{"compound": "monoclinic CrTi2Te4", "space_group": "No. 12", "method": "r2SCAN, with independent particles", "film k at 248 nm": 1.97, "248 nm refractive index (RI) of the film": 2.11}
{"compound": "pyrochlore cadmium pyrotantalate", "method": "DFT (r2SCAN)", "static dielectric constant ε_0": 118.7}
{"compound": "orthorhombic Ti5H", "space_group": "No. 65", "method": "r2SCAN, with independent particles", "film k at 193 nm": 1.47, "193 nm refractive index (RI) of the film": 1.13}
{"compound": "orthorhombic LiBa3Ti5Ta3O21", "space_group": "No. 36", "method": "DFT (r2SCAN)", "shear modulus of elasticity [GPa]": 83, "Young's modulus [GPa]": 212}
{"compound": "tetragonal HgBeSe2", "space_group": "No. 122", "method": "a model fitted to full electron-phonon transport (PBEsol, on bands fitted to HSE06's)", "highest direction-averaged electron power factor (PF), modelled by a fit to full matrix elements [μW/(cm K²)]": 5.4}
{"compound": "tetragonal BiScO4", "space_group": "No. 109", "method": "DFT (r2SCAN)", "volume per atom [Å³ per atom]": 13.0}
{"compound": "monoclinic Sc5GeS5", "space_group": "No. 12", "method": "r2SCAN+rVV10", "net magnetic moment μ [Bohr magnetons per atom]": 0.00}
{"compound": "half-Heusler FeTiTe", "method": "DFT (PBEsol)", "computed min. direct gap [eV]": 1.51, "computed band gap with SOC [eV]": 0.97}
{"compound": "tetragonal GaAlSb2", "space_group": "No. 115", "system": "temperature: 300, grain: 20", "method": "DFT (r2SCAN)", "max. principal κ_L (300 K, BTE, r2SCAN) [W/m-K]": 45.27, "directionally averaged lattice thermal conductivity κ_l at 300 K for a monoisotopic composition (Peierls–Boltzmann equation, r2SCAN) [W/m-K]": 44.64, "four-phonon contribution to the total scattering rate of heat-carrying phonons at 300 K (BTE, r2SCAN) [%]": 18.5, "MFP below which phonons contribute 50% of κ_lat at 300 K (r²SCAN, BTE) [nm]": 1151.8, "phononic thermal conductivity κ_ph parallel to the crystallographic a axis at 300 K from the BTE at the r2SCAN level [W/m-K]": 45.27, "κ_L along b at 300 K (r2SCAN, phonon BTE) [W/m-K]": 45.27}
{"compound": "Zn2SnS4", "space_group": "I-4", "method": "r2SCANh", "computed electronic band gap [eV]": 2.61}
{"compound": "hexagonal ScHf3", "space_group": "No. 194", "method": "r2SCAN with the coupling to phonons", "linear specific heat coefficient at the r2SCAN level [mJ/(mol K²)]": 8.29}
{"compound": "YPtBi", "space_group": "F-43m", "system": "gap: HSE06, wavelength: 365, period: 100, width: 30, height: 150", "method": "PBEsol, with independent particles", "365 nm refractive index (RI) of the film": 3.09, "film k at 365 nm": 1.78}
{"compound": "tetragonal LiAlTe2 (lithium aluminum telluride)", "space_group": "No. 122", "method": "r2SCAN+rVV10", "phononic thermal conductivity κ_ph parallel to the crystallographic a axis at 300 K from the BTE at the r2SCAN level [W/m-K]": 5.64, "κ_L along b at 300 K (r2SCAN, phonon BTE) [W/m-K]": 5.64, "lattice thermal conductivity along the c axis at 300 K (BTE, r2SCAN) [W/m-K]": 7.56, "MFP below which phonons contribute 50% of κ_lat at 300 K (r²SCAN, BTE) [nm]": 81.4, "directionally averaged lattice thermal conductivity κ_l at 300 K for a monoisotopic composition (Peierls–Boltzmann equation, r2SCAN) [W/m-K]": 6.54, "four-phonon contribution to the total scattering rate of heat-carrying phonons at 300 K (BTE, r2SCAN) [%]": 15.0}
{"compound": "Mg2GeO4", "space_group": "Pnma", "method": "hybrid DFT (HSE06)", "lattice contribution to the a-axis thermal conductivity at 300 K (HSE06 + BTE) [W/m-K]": 4.50, "HSE06 phonon thermal conductivity in the b direction at 300 K from Boltzmann transport theory [W/m-K]": 7.97, "lattice thermal cond. κ_latt ∥ c (T = 300 K, HSE06, Boltzmann eq.) [W/m-K]": 8.73, "phonon MFP at 50% of cumulative κ_L at 300 K from the HSE06 Boltzmann transport equation [nm]": 27.6, "isotropic average of κ_l at 300 K in the absence of isotopic disorder (HSE06 Boltzmann transport calculation) [W/m-K]": 7.24, "Γ_4ph/Γ_total of heat-carrying modes (300 K, BTE, HSE06) [%]": 6.9}
{"compound": "tetragonal V8Sn", "space_group": "No. 139", "system": "(310) surface plane", "method": "r2SCAN+rVV10", "surface energy σ [J/m²]": 2.66}
{"compound": "hexagonal Hf5ZnSb3", "space_group": "No. 193", "system": "(11-20) surface plane", "method": "DFT (r2SCAN)", "surface energy σ [J/m²]": 1.51}